r²SCAN + Landauer transport run on Mo-doped Σ5 (210)[001] symmetric tilt grain boundary in fcc Ir, on Ir sites, solute coverage 6.05 atoms/nm² (remark: this method missed its lab check on pure metals' clean boundaries; may not be converged) finished: change in specific resistance relative to the clean grain boundary = 0.524 fΩ m², ASR (area-specific resistance) = 0.980 fΩ m², electron reflection coefficient R (mean) = 66.8 %, conductance per area from the Landauer formula = 0.6815 ×10¹⁵ S/m²
r²SCAN+rVV10 run on otherwise H-terminated 1 ML Ge on Si(001)-(2×1), reaction AsHC(CH3)3* → AsH2* + CH2C(CH3)2(g) (β-hydride elimination; the group's β H atom goes to the As atom that bore the alkyl) at the two atoms of one dimer (Ge-AsHC(CH3)3 and Ge-H), 2.36 nm² slab cell finished: product-state bond length of the newly formed H–As bond = 1.52 angstrom